Calculated properties

crystal; case; functional; remark; result
oxygen vacancy near the a-Al2O3/a-SiO2 interface; interface 1, depth 4.4 Å into a-Al2O3, 3 aluminum neighbors; TASK; "one site in one model; not converged with the cell's size; a lower structure may be missing; the same calculation in HSE06 missed its lab check"; (+2/0) charge transition level above the a-Al2O3 VBM 3.22 eV
near-interfacial H_i defect in an a-Al2O3/a-In3GaZn2O8 stack; host a-Al2O3, depth from interface 1: 5.8 Å, bonded neighbors: 1 O at q = +1, 2 Al at q = -1; DFT-HSE06; "one site in one model; one charge is only metastable; its depth differs with its charge; this method missed its lab check"; "(+1/-1) charge transition level above the a-Al2O3 VBM 3.64 eV; EC − Et (+1/-1, a-Al2O3) 1.80 eV"
an O vacancy near the interface of amorphous Al2O3 on amorphous InGa3Zn2O8; 3.2 Å into the amorphous Al2O3 from interface 1, at a site bonded to 4 Al; DFT-HSE06; "one site in one model; one charge is only metastable; a lower structure may be missing; this method missed its lab check"; "(+2/0) charge transition level above the a-Al2O3 VBM 3.77 eV; EC − Et (+2/0, a-Al2O3) 1.67 eV"
N dangling bond (backed by three Al) near the interface of Al2O3 on Al0.25Ga0.75N(0001); 1.3 Å inside Al0.25Ga0.75N from interface 2, Al2O3/Al0.25Ga0.75N on the (000-1) N face; DFT-HSE06; "one site in one model; this method failed its lab check on Si and SiC"; "(0/-1) charge transition level above the a-Al2O3 VBM 2.53 eV; EC − Et (0/-1, a-Al2O3) 2.90 eV"
near-interface Ga dangling bond with three As back-bonds at Al2O3/In0.5Ga0.5As(110); depth 1.1 Å in In0.5Ga0.5As from interface 1, upper In0.5Ga0.5As(110)/Al2O3 interface; DFT-HSE06; "one site in one model; one charge is only metastable; a charge may be bound only by the small cell; this method failed its lab check on Si and SiC"; "(0/-1) charge transition level above the a-Al2O3 VBM 4.93 eV; EC − Et (0/-1, a-Al2O3) 0.51 eV"
oxygen vacancy near the Al2O3/GaN(0001) interface; 3.8 Å into amorphous Al2O3 from interface 2 (N face, (000-1), of GaN), site bonded to 4 Al; DFT-HSE06; "one site in one model; one charge is only metastable; the glass itself may hold the carrier; not converged with the cell's size; a lower structure may be missing; this method missed its lab check"; "(+2/0) charge transition level above the a-Al2O3 VBM 4.41 eV; EC − Et (+2/0, a-Al2O3) 1.02 eV"
oxygen vacancy near the a-Al2O3/a-InGaZn4O7 interface; interface 2, depth 3.9 Å into a-Al2O3, 4 aluminum neighbors; DFT-HSE06; "one site in one model; one charge is only metastable; a nearby site is lower; a lower state of another sort isn't counted; a lower structure may be missing; this method missed its lab check"; "(+2/0) charge transition level above the a-Al2O3 VBM 3.75 eV; EC − Et (+2/0, a-Al2O3) 1.69 eV"